DFT results

- monoclinic Zn2AgPd8 (100) [C2/m], 6.5 Å thick: LDA work function φ 4.9 eV
- LaPd6Si4 [P-6m2], Ga substituting for Si (9-fold site), 1 in 12: PBEsol ΔE_sub 0.1 eV
- TiPd2Zn3 [P4mm], (110) surface, 6.7 Å film: HSE06 average DOS within approximately ±0.2 eV of the Fermi level 0.330 states/eV per atom, maximum site-projected spin moment 1.249 μ_B
- hexagonal AlAgCo2 (11-20) [P-6m2], 5.3 Å thick: PBEsol+DMFT theoretical bandgap energy 0.0 eV
- As2Se5 [Fdd2], P substituting for Se (next to 1 As and 1 Se), 1 in 20: PBEsol+SOC maximum absolute local orbital moment 0.002 μ_B
- rhombohedral CaSrNF [R3m]: PBEsol shear modulus (VRH average) 36.56 GPa, aggregate Young's modulus Y (VRH) 92.36 GPa, elastic modulus C11 136.2 GPa, elastic modulus C12 40.99 GPa, elastic modulus C13 34.20 GPa
- trigonal NiCo2PdGe2 (11-20) [P3m1], 6.0 Å thick: SevenNet-0 (machine-learned potential) specific surface energy 1.2 J/m²
- monoclinic HfBaP2O8 [C2/m]: PBEsol volume 15 A^3/atom
- tetragonal V5S4 (101) [I4/m], 11.8 Å thick: r2SCAN+D3(BJ)-ATM work function φ 3.8 eV
- Cs2Pt3Te4 [Fmmm], (110) surface, 6.0 Å film: r2SCAN specific surface energy 0.6 J/m²
- tetragonal Ba3SiO5 (tribarium silicate) [I4/mcm], silicon-site platinum (PtSi), on 1 of 4 sublattice sites: WC cell spin magnetic moment 2 μ_B, maximum site-projected spin moment 0.753 μ_B
- tetragonal NbYSi [I4/mmm]: LDA (remark: doubtful: it includes the strain energy of another functional's geometry) formation energy from the elements -0.6 eV/atom
- rhombohedral CuPt4 [R-3m]: PET-OMat-S (machine-learned potential) volume 15 A^3/atom
- Ta2Mn [I4/mmm], (001) surface, 14.5 Å film: HSE03 work function φ 4.4 eV
- tetragonal ordered ZnSe0.2Te0.8 [I-4m2]: Stillinger-Weber (force field) lowest zone-center optical phonon frequency (negative if imaginary) 46.89 cm^-1
- monoclinic CoCaF5 [C2/c], calcium-site strontium (SrCa), on 1 of 4 sublattice sites: PBEsol (remark: not the ground state) cell spin magnetic moment 16 μ_B, maximum site-projected spin moment 3.048 μ_B